Calculated properties

| Compound | Space group | System | Method | Remark | Result |
|---|---|---|---|---|---|
| rock-salt PbS | - | (001) slab, slab thickness = 15.0 Å | PBE | - | surface energy 0.19 J/m² |
| GeSiO4 | C2221 | - | PBEsol | - | density 3.126 g/cm³; mean distance to the nearest neighbour 1.648 Å; lattice constant a 7.065 Å; lattice constant b 7.070 Å; lattice constant c 7.007 Å; mean distance from Ge to its 4 nearest neighbours 1.744 Å |
| trigonal C7 Ge1 Si6 Sn2 | P3m1, No. 156 | - | rSCAN | - | density of states within about 0.4 eV of the Fermi level 0.102 states/eV per atom |
| SnSSe | P63mc | sheet, 1 layer | LDA | doubtful | electron affinity 5.93 eV |
| TiTa2NbC4 | Cmmm | B substituting for C (next to 1 Nb, 4 Ta and 1 Ti), 25% B | PBE | - | density of states within about 0.4 eV of the Fermi level 0.320 states/eV per atom |
| trigonal Li1 Ni1 O1 S1 | P3m1, No. 156 | (11-20) slab, slab thickness = 7.5 Å | PBE | - | work function 3.49 eV |
| trigonal Al1 As1 Ga1 N1 | P3m1, No. 156 | phosphorus-for-arsenic substitution (P_{As}), 1 out of 9 | PBEsol | - | density of states within about 0.4 eV of the Fermi level 0.136 states/eV per atom |
| Ge2BiSb3Te8 | P1 | B substituting for Ge (site 2 of 2), 1 in 4 | PBE | - | substitution energy 1.75 eV |